{"compound": "HgC4F6", "space_group": "P-1", "method": "rev-vdW-DF2", "crystal lattice energy [kJ/mol]": 71.5}